Simulation summary

CsZnAs (P63/mmc), neutral F interstitial, 24-atom cell; GGA-PBEsol (remark: doubtful); computed largest gap near EF: 0.439 eV
Al₄GaN₃As₂ (P1, triclinic); GGA-PBEsol (remark: doubtful); me*: 0.29 m0